Relaxed structures from a DFT study of atomic H adsorbed on Si-terminated tetragonal WSi2(112) precovered with 14.5 Si per nm²

They can include metastable forms and reference structures, such as a clean host or a free molecule. Learned potentials proposed many of the starting structures, and made any amorphous part.

A slab (HSi78W24), relaxed in rev-vdW-DF2 with the first 48 atoms held:
103
Lattice="12.8777 0 0 -3.2607 9.6582 0 0 0 25" pbc="T T F"
Si 3.079 3.092 6
Si 9.518 3.092 6
Si -0.154 6.311 6
Si 6.285 6.311 6
Si 3.051 9.531 6
Si 9.49 9.531 6
Si 5.51 2.3 6.67
Si 11.949 2.3 6.67
Si 2.276 5.519 6.67
Si 8.715 5.519 6.67
Si -0.957 8.739 6.67
Si 5.482 8.739 6.67
W 1.479 1.485 7.322
W 7.918 1.485 7.322
W 4.685 4.705 7.322
W 11.124 4.705 7.322
W 1.451 7.924 7.322
W 7.89 7.924 7.322
Si 3.887 0.671 7.973
Si 10.326 0.671 7.973
Si 0.654 3.89 7.973
Si 7.093 3.89 7.973
Si 3.86 7.109 7.973
Si 10.299 7.109 7.973
Si 3.085 3.098 8.643
Si 9.524 3.098 8.643
Si -0.148 6.317 8.643
Si 6.29 6.317 8.643
Si 3.057 9.537 8.643
Si 9.496 9.537 8.643
W 5.493 2.283 9.294
W 11.932 2.283 9.294
W 2.26 5.503 9.294
W 8.699 5.503 9.294
W -0.973 8.722 9.294
W 5.465 8.722 9.294
Si 1.462 1.468 9.946
Si 7.901 1.468 9.946
Si 4.668 4.688 9.946
Si 11.107 4.688 9.946
Si 1.435 7.907 9.946
Si 7.874 7.907 9.946
Si 3.893 0.676 10.616
Si 10.332 0.676 10.616
Si 0.66 3.896 10.616
Si 7.099 3.896 10.616
Si 3.866 7.115 10.616
Si 10.304 7.115 10.616
W 9.491 9.532 11.228
W 3.081 3.088 11.328
W 9.515 3.079 11.258
W -0.154 6.326 11.278
W 6.284 6.319 11.324
W 3.041 9.521 11.321
Si 5.506 2.26 11.906
Si 11.926 2.279 11.908
Si 2.258 5.504 11.914
Si 8.721 5.502 11.882
Si -1.024 8.747 11.932
Si 5.47 8.718 11.916
Si 1.439 1.464 12.619
Si 4.693 4.712 12.634
Si 11.107 4.678 12.649
Si 7.959 7.995 12.559
Si 7.919 1.462 12.703
Si 1.426 7.932 12.707
W 10.37 0.701 13.222
W 0.647 3.913 13.186
W 7.142 3.885 13.188
W 10.321 7.094 13.217
W 3.868 0.706 13.298
W 3.862 7.116 13.319
Si 9.573 3.118 13.85
Si -0.191 6.271 13.831
Si 6.37 6.259 13.915
Si 2.971 3.162 13.987
Si 3.013 9.535 13.962
Si -0.515 1.87 14.453
Si 5.393 2.651 14.491
Si 8.748 5.51 14.476
Si 2.12 5.664 14.54
Si -0.888 8.592 14.522
Si 5.399 9.049 14.484
Si 8.889 8.799 14.721
Si 2.631 1.395 15.605
Si -0.338 4.252 15.698
Si 4.875 5.934 15.696
Si 9.715 1.478 15.803
Si 7.783 3.286 15.792
Si -2.047 6.095 15.807
Si 4.758 0.447 16.034
Si 7.276 7.256 16.002
Si 3.631 7.849 16.055
Si 0.539 0.47 16.344
Si 3.71 3.912 16.315
Si 1.624 5.296 16.828
Si 11.802 2.239 16.9
Si 5.648 2.504 16.914
Si 8.661 5.394 16.9
Si -1.046 8.099 16.851
Si 5.652 8.948 16.888
Si 1.436 7.82 17.126
H 1.855 8.273 18.501

A slab (HSi78W24), relaxed in rev-vdW-DF2 with the first 48 atoms held:
103
Lattice="12.8777 0 0 -3.2607 9.6582 0 0 0 25" pbc="T T F"
Si 3.079 3.092 6
Si 9.518 3.092 6
Si -0.154 6.311 6
Si 6.285 6.311 6
Si 3.051 9.531 6
Si 9.49 9.531 6
Si 5.51 2.3 6.67
Si 11.949 2.3 6.67
Si 2.276 5.519 6.67
Si 8.715 5.519 6.67
Si -0.957 8.739 6.67
Si 5.482 8.739 6.67
W 1.479 1.485 7.322
W 7.918 1.485 7.322
W 4.685 4.705 7.322
W 11.124 4.705 7.322
W 1.451 7.924 7.322
W 7.89 7.924 7.322
Si 3.887 0.671 7.973
Si 10.326 0.671 7.973
Si 0.654 3.89 7.973
Si 7.093 3.89 7.973
Si 3.86 7.109 7.973
Si 10.299 7.109 7.973
Si 3.085 3.098 8.643
Si 9.524 3.098 8.643
Si -0.148 6.317 8.643
Si 6.29 6.317 8.643
Si 3.057 9.537 8.643
Si 9.496 9.537 8.643
W 5.493 2.283 9.294
W 11.932 2.283 9.294
W 2.26 5.503 9.294
W 8.699 5.503 9.294
W -0.973 8.722 9.294
W 5.465 8.722 9.294
Si 1.462 1.468 9.946
Si 7.901 1.468 9.946
Si 4.668 4.688 9.946
Si 11.107 4.688 9.946
Si 1.435 7.907 9.946
Si 7.874 7.907 9.946
Si 3.893 0.676 10.616
Si 10.332 0.676 10.616
Si 0.66 3.896 10.616
Si 7.099 3.896 10.616
Si 3.866 7.115 10.616
Si 10.304 7.115 10.616
W 9.486 9.535 11.239
W 3.087 3.091 11.329
W 9.515 3.084 11.261
W -0.161 6.325 11.289
W 6.283 6.315 11.333
W 3.041 9.514 11.307
Si 5.506 2.255 11.892
Si 11.923 2.285 11.907
Si 2.263 5.497 11.926
Si 8.713 5.504 11.888
Si -1.029 8.745 11.927
Si 5.469 8.712 11.919
Si 1.44 1.472 12.58
Si 4.692 4.709 12.63
Si 7.948 8.001 12.559
Si 7.926 1.458 12.675
Si 11.1 4.684 12.65
Si 1.429 7.933 12.672
W 10.355 0.702 13.233
W 0.648 3.921 13.213
W 7.136 3.864 13.189
W 3.862 0.698 13.27
W 3.846 7.115 13.315
W 10.307 7.1 13.263
Si 9.559 3.12 13.847
Si -0.226 6.276 13.825
Si 6.339 6.23 13.931
Si 3.007 9.505 13.932
Si 2.963 3.055 13.968
Si -0.507 1.842 14.431
Si 5.439 2.543 14.48
Si 8.706 5.501 14.483
Si -0.975 8.675 14.534
Si 5.373 9.065 14.487
Si 2.006 5.836 14.592
Si 8.792 8.721 14.786
Si 2.683 1.288 15.633
Si -0.545 4.084 15.619
Si 4.803 5.981 15.701
Si 9.66 1.457 15.793
Si 7.766 3.271 15.788
Si 10.816 6.034 15.826
Si 4.9 0.385 15.993
Si 7.196 7.231 16.045
Si 3.842 3.817 16.142
Si 3.495 7.905 16.067
Si 0.42 0.592 16.215
Si 1.588 4.555 16.73
Si -0.594 7.77 16.701
Si 5.689 2.462 16.945
Si 8.635 5.38 16.907
Si 5.553 8.948 16.887
Si 11.661 2.22 17.009
Si 1.562 6.834 16.956
H -1.035 8.468 17.957

A slab (HSi78W24), relaxed in rev-vdW-DF2 with the first 48 atoms held:
103
Lattice="12.8777 0 0 -3.2607 9.6582 0 0 0 25" pbc="T T F"
Si 3.079 3.092 6
Si 9.518 3.092 6
Si -0.154 6.311 6
Si 6.285 6.311 6
Si 3.051 9.531 6
Si 9.49 9.531 6
Si 5.51 2.3 6.67
Si 11.949 2.3 6.67
Si 2.276 5.519 6.67
Si 8.715 5.519 6.67
Si -0.957 8.739 6.67
Si 5.482 8.739 6.67
W 1.479 1.485 7.322
W 7.918 1.485 7.322
W 4.685 4.705 7.322
W 11.124 4.705 7.322
W 1.451 7.924 7.322
W 7.89 7.924 7.322
Si 3.887 0.671 7.973
Si 10.326 0.671 7.973
Si 0.654 3.89 7.973
Si 7.093 3.89 7.973
Si 3.86 7.109 7.973
Si 10.299 7.109 7.973
Si 3.085 3.098 8.643
Si 9.524 3.098 8.643
Si -0.148 6.317 8.643
Si 6.29 6.317 8.643
Si 3.057 9.537 8.643
Si 9.496 9.537 8.643
W 5.493 2.283 9.294
W 11.932 2.283 9.294
W 2.26 5.503 9.294
W 8.699 5.503 9.294
W -0.973 8.722 9.294
W 5.465 8.722 9.294
Si 1.462 1.468 9.946
Si 7.901 1.468 9.946
Si 4.668 4.688 9.946
Si 11.107 4.688 9.946
Si 1.435 7.907 9.946
Si 7.874 7.907 9.946
Si 3.893 0.676 10.616
Si 10.332 0.676 10.616
Si 0.66 3.896 10.616
Si 7.099 3.896 10.616
Si 3.866 7.115 10.616
Si 10.304 7.115 10.616
W 9.484 9.532 11.232
W 3.08 3.086 11.325
W 9.518 3.084 11.262
W -0.157 6.325 11.272
W 6.291 6.316 11.337
W 3.045 9.525 11.305
Si 5.511 2.265 11.899
Si 11.921 2.271 11.923
Si 2.266 5.49 11.916
Si 8.708 5.518 11.89
Si 5.48 8.719 11.93
Si -1.031 8.753 11.928
Si 1.436 1.472 12.598
Si 4.7 4.706 12.626
Si 11.104 4.676 12.638
Si 7.946 7.992 12.584
Si 7.902 1.449 12.722
Si 1.436 7.936 12.661
W 0.65 3.915 13.197
W 7.142 3.886 13.2
W 3.87 7.113 13.226
W 10.335 7.103 13.236
W 3.865 0.718 13.26
W 10.347 0.697 13.266
Si 9.554 3.101 13.843
Si -0.207 6.254 13.799
Si 2.959 3.114 13.994
Si 6.324 6.22 14.02
Si 2.993 9.466 13.951
Si -0.508 1.876 14.481
Si 5.417 2.599 14.479
Si 8.831 5.443 14.476
Si -0.829 8.57 14.518
Si 5.294 8.997 14.505
Si 2.066 5.875 14.568
Si 8.892 8.788 14.745
Si 2.69 1.24 15.586
Si 4.498 6.107 15.601
Si -0.349 4.245 15.688
Si 9.769 1.495 15.83
Si 7.792 3.287 15.811
Si -2.005 6.128 15.851
Si 4.9 0.366 15.967
Si 7.373 7.292 15.991
Si 3.751 3.898 16.221
Si 0.513 0.532 16.328
Si 1.642 5.088 16.846
Si 5.755 8.945 16.806
Si 5.671 2.478 16.92
Si 8.69 5.411 16.899
Si 1.547 7.519 16.877
Si -0.868 8.115 16.892
Si 11.807 2.294 16.953
Si 3.918 7.545 17.423
H 4.18 6.813 18.71
